DFT results

Crystal, Space group, Functional, Remark, Magnetic moment [μB per atom]
SrPb3YbSnTe6, P3m1, r2SCAN+rVV10, -, 0.00
Rb2CuVO4, F-43m, r2SCAN, -, 0.00
Ba3ScInN4, "P-1, #2", r2SCAN, -, 0.01
Nb2SeS2, Cmcm, r2SCAN+rVV10, -, 0.00
NaSrCd2GeBi, P3m1, r2SCAN+rVV10, -, 0.00
Cu2SnTaTe5, "C222_1, #20", r2SCAN+rVV10, -, 0.00
hafnium zirconate, "Cmmm, #65", r2SCAN+rVV10, -, 0.00
Cu2CdMnIn2O6, "Pm, #6", r2SCAN+U, -, 0.00
W2Co3Be, P63/mmc, r2SCAN, -, 1.00
Be2SiO4, Pnnm, r2SCAN, -, 0.00
Mo3Te5, "P-1, #2", r2SCAN+rVV10, the magnetic order is undecided, 0.01
ZrTiVO6, "P2_12_12_1, #19", r2SCAN+U, -, 0.11
Mg4Co8Si16O39(CN)F9, P1, r2SCAN+U+rVV10, the magnetic order is undecided, 0.31
Cu2In2O5, "P2_12_12, #18", r2SCAN+U, -, 0.00
Na3Os5Pb2, "P2/m, #10", r2SCAN, -, 0.00
Ba5YO6, "C2/m, #12", r2SCAN, -, 0.00
InNbF8, "I4/m, #87", r2SCAN+rVV10, -, 0.00
Lu2ZnO4, Cmc21, r2SCAN, -, 0.00
LiBeTiF7, P213, r2SCAN+U, -, 0.00
CuCdAlTe3, "Cm, #8", HSE06+D3, -, 0.00
ReTc3, "Pm-3n, #223", PBEsol, -, 0.00
CdFe2S4, "P-3m1, #164", r2SCAN+rVV10, -, 0.00
Zn2HfO4, "R-3m, #166", r2SCAN, -, 0.00
γ-iron(III) oxide-hydroxide, "Cmc2_1, #36", r2SCAN+U+rVV10, -, 0.00
FeCo2Be2Si, P-3m1, r2SCAN, the magnetic order is undecided, 0.19
PrCuO3, "R-3c, #167", r2SCAN+U, 4f moments left out, 0.00
Ni2In-type calcium difluoride, "P6_3/mmc, #194", r2SCAN, -, 0.00
BeTiN2, "P3m1, #156", r2SCAN, -, 0.00
Ca3ZnCoO6, "C2/c, #15", r2SCAN+U, -, 0.00
KAgMnTe2, "P4/nmm, #129", r2SCAN+rVV10, -, 0.00
Ca2CuSe3, C2/m, r2SCAN, -, 0.00
KBiO2, "Fdd2, #43", optB86b-vdW, -, 0.00